First-principles data

compound; space group; theory; remark; result
Rb4NaGeO3N2H3; No. 2; G0W0 with the Bethe-Salpeter equation (from r2SCAN); -; "computed optical gap by G0W0 and the Bethe-Salpeter equation 3.50 eV; energy of the lowest direct exciton by G0W0 and the Bethe-Salpeter equation 3.53 eV; computed binding energy of the exciton that the optical gap counts 0.72 eV"
cristobalite-like BPO4; -; G0W0 with the Bethe-Salpeter equation (from r2SCAN); estimated for the indirect exciton, with the direct one at 10.38 eV; computed optical gap by G0W0 and the Bethe-Salpeter equation 10.15 eV
IrLaO3; No. 62; G0W0 with the Bethe-Salpeter equation (from r2SCAN); -; "computed optical gap by G0W0 and the Bethe-Salpeter equation 1.80 eV; energy of the lowest direct exciton by G0W0 and the Bethe-Salpeter equation 1.80 eV; computed binding energy of the exciton that the optical gap counts 0.21 eV"
GaInLi2Se4; No. 82; G0W0 with the Wannier-Mott model (from r2SCAN); with the binding by the Wannier-Mott model; "computed optical gap by G0W0 and the Bethe-Salpeter equation 3.35 eV; energy of the lowest direct exciton by G0W0 and the Bethe-Salpeter equation 3.35 eV"
NbScMg2O6; No. 146; G0W0 with the Bethe-Salpeter equation (from r2SCAN); -; "computed optical gap by G0W0 and the Bethe-Salpeter equation 4.98 eV; energy of the lowest direct exciton by G0W0 and the Bethe-Salpeter equation 5.03 eV; computed binding energy of the exciton that the optical gap counts 1.35 eV"
C42H22O2N6S8; No. 2; G0W0 with the Bethe-Salpeter equation (from r2SCAN); estimated for the indirect exciton, with the direct one at 1.84 eV; computed optical gap by G0W0 and the Bethe-Salpeter equation 1.52 eV
CsRb4GeO3N2H3; No. 2; G0W0 with the Bethe-Salpeter equation (from r2SCAN); -; "computed optical gap by G0W0 and the Bethe-Salpeter equation 3.14 eV; energy of the lowest direct exciton by G0W0 and the Bethe-Salpeter equation 3.15 eV; computed binding energy of the exciton that the optical gap counts 0.77 eV"
Ba10P6O24S; No. 147; G0W0 with the Bethe-Salpeter equation (from r2SCAN); -; "computed optical gap by G0W0 and the Bethe-Salpeter equation 3.99 eV; energy of the lowest direct exciton by G0W0 and the Bethe-Salpeter equation 3.99 eV; computed binding energy of the exciton that the optical gap counts 1.24 eV"